Simulation summary

| compound | system | method | remark | segregation energy from the film's middle (negative if favorable) [eV per Sr] |
|---|---|---|---|---|
| free-standing (001) slab of monoclinic (P21/c) ZrO$_{2}$ with 6 cation layers | 2×1, bare, 1 Sr for Zr and 1 O vacancy per cell (54 Å²), dopants in the cation layer just beneath the outermost one | PBEsol on r2SCAN+rVV10 geometries | the same calculation in r2SCAN+rVV10 missed its lab check; the doped film is only metastable with the dopants in the middle | -0.626 |
| free-standing (111) slab of monoclinic (P21/c) Hf$_{0.5}$Zr$_{0.5}$O$_{2}$ with 6 cation layers | Hf/Zr alternating planes, non-passivated, 1 Sr_Hf and 1 V_O in each 49 Å² cell, dopants placed in the outermost cation layer | r2SCAN+rVV10 | this method missed its lab check | -2.240 |